| crystal | case | functional | remark | result |
|---|---|---|---|---|
| hydrogenated amorphous silicon carbonitride (SiCN:H) with 39% H (modelled as Si36N22C28H54) | reaction Si-CH3 + HCl → Si-Cl + CH4 of one molecule with one Si-CH3 bond, at one 1.86 Å bond picked as typical, with the attacked Si bonded to 2 N and 2 C, and the leaving C to 3 H and 1 Si at angles of 110°, 110° and 113° to the bond | r2SCAN+rVV10 | the glass is a bond-switching model; the highest of 2 saddles; a higher saddle may lie on the way | transition-state ΔZPE with respect to the free molecule and the bare glass 0.04 eV |
| α-cristobalite SiO2(101) with 4.9 single silanols per nm² | reaction O-SiH(NMe2)2* + OH → O-Si(NMe2)2(OH)* + H (ligand's substitution by a radical; following O-H* + SiH(NMe2)3 → O-SiH(NMe2)2* + HNMe2; the grafted Si is bonded to one O of the surface), 1.63 nm² cell | r2SCAN+rVV10 | - | ZPE contribution to the saddle-point energy relative to the separated reactants 0.02 eV; zero-point energy correction to the reaction energy from the separated reactants to the separated products -0.08 eV |
| B- and P-doped silica glass with B:P:Si = 3:2:14 (simulated as Si28B6P4O75) | reaction Si-O + H2 → Si-H + H-O of one molecule with one Si-O bond, one site chosen for a low-lying TS, d(Si–O) = 1.6 Å, ∠Si–O–Si = 149°, 4 O on the attacked Si, 2 Si on the leaving O | r2SCAN+rVV10 | the glass is a bond-switching model; other bonds change too; a higher saddle may lie on the way | transition-state ΔZPE with respect to the free molecule and the bare glass 0.19 eV |
| P-doped silica glass (PSG, atomic P/Si = 1/8, Si32P4O74 supercell) | reaction Si-O + HCl → Si-Cl + H-O of one molecule with one Si-O bond, one site chosen for a low-lying TS, d(Si–O) = 1.63 Å, ∠Si–O–Si = 137°, 4 O on the attacked Si, 2 Si on the leaving O | r2SCAN+rVV10 | the glass is a bond-switching model; the highest of 2 saddles; rough, as the saddle's unstable mode wasn't resolved | transition-state ΔZPE with respect to the free molecule and the bare glass 0.12 eV |
| vitreous HfO2 | reaction Hf-O + CH3OH → Hf-OCH3 + H-O of one molecule with one Hf-O bond, for one representative 2.2 Å Hf–O bond, attacked Hf coordinated by 8 O, leaving O by 3 Hf, at 103° and 144° to the breaking bond | r2SCAN+rVV10 | a learned potential made the glass; other bonds change too; the attacked bond doesn't fully break | transition-state ΔZPE with respect to the free molecule and the bare glass 0.07 eV; ZPE correction to the reaction energy (from the gas-phase molecule and pristine glass) 0.16 eV |
| amorphous Si-O-C network in which 9% of the atoms are C and none are H (model stoichiometry Si42C10O64) | reaction Si-C + H2 → Si-H + H-C of one molecule with one Si-C bond, single typical site, bond length 1.92 Å, target Si coordination: 2 O and 2 C, leaving C coordination: 4 Si, angles to the bond at C: 100°, 110°, 113° | r2SCAN+rVV10 | the glass is a bond-switching model; other bonds change too | transition-state ΔZPE with respect to the free molecule and the bare glass 0.14 eV |
| amorphous Al2O3 with 7.2 OH per nm² | reaction C6H6N* + H2 → aniline + H* at a full inhibitor layer of aniline (bound by aniline + OH* → C6H6N* + H2O; 4.5 per nm²), 1.11 nm² cell | r2SCAN+rVV10 | one patch of a glass that a learned potential made; the slab has a lower form | ZPE correction to E_TS (reference: separated reactants) 0.14 eV |
| silicon-rich amorphous SiN:H containing 13 at.% hydrogen (modeled as Si52N56H16) | reaction Si-N + H2 → Si-H + H-N of one molecule with one Si-N bond, for one representative 1.71 Å Si–N bond, attacked Si coordinated by 4 N, leaving N by 3 Si, at 105° and 117° to the breaking bond | r2SCAN+rVV10 | the glass is a bond-switching model; other bonds change too; the attacked bond doesn't fully break | transition-state ΔZPE with respect to the free molecule and the bare glass 0.14 eV |
| SiBCN (amorphous, 8 at% H, model formula Si28B24N54C8H10) | reaction Si-C + H2O → Si-OH + H-C of one molecule with one Si-C bond, a single typical 1.9 Å bond between the attacked Si (bound to 2 N, 2 C) and the leaving C (bound to 2 B, 2 Si, angles to the bond 95°, 115°, 130°) | r2SCAN+rVV10 | the glass is a bond-switching model; other bonds change too; this glass's gap and easiest reactions may be those of defects; the attacked bond doesn't fully break | transition-state ΔZPE with respect to the free molecule and the bare glass 0.00 eV; ZPE correction to the reaction energy (from the gas-phase molecule and pristine glass) 0.10 eV |
| vitreous Si2N2O | reaction Si-O + NH3 → Si-NH2 + H-O of one molecule with one Si-O bond, at one Si–O–Si linkage of 122°, 1.63 Å breaking bond selected for a low-energy saddle point, target Si bonded to 3 O and 1 N, leaving O to 2 Si | r2SCAN+rVV10 | a learned potential made the glass; the attacked bond doesn't fully break | transition-state ΔZPE with respect to the free molecule and the bare glass -0.01 eV; ZPE correction to the reaction energy (from the gas-phase molecule and pristine glass) 0.11 eV |
| vitreous Si4O5N2 | reaction Si-O + HF → Si-F + H-O of one molecule with one Si-O bond, at one Si–O–Si linkage of 125°, 1.64 Å breaking bond selected for a low-energy saddle point, target Si bonded to 3 O and 1 N, leaving O to 2 Si | r2SCAN+rVV10 | a learned potential made the glass; the attacked bond doesn't fully break | transition-state ΔZPE with respect to the free molecule and the bare glass -0.02 eV; ZPE correction to the reaction energy (from the gas-phase molecule and pristine glass) 0.11 eV |